{"compound": "Hf4ZnN3", "space_group": "P6_3/mmc, hexagonal", "system": "S in dilute solid solution", "method": "r2SCAN", "solution energy of S on the N site [eV]": -0.99, "ΔH_sol(S on N site) at saturation [eV]": 2.01, "relaxation volume of S on the N site [Å3]": 8.4}
{"compound": "VCsOF3", "space_group": "Pbam, orthorhombic", "method": "r2SCAN+rVV10", "total magnetic moment per atom [μB/atom]": 0.0}